Calculations on C5H4BrCl2CuN [No. 15] with HSE06 yield a size of the largest magnetic moment inside any copper atomic sphere of 0.68 μ_B. Calculations on (NH4)2Co(H2P2O7)2·2H2O [No. 2] with HSE06 yield a size of the largest magnetic moment inside any cobalt atomic sphere of 2.65 μ_B.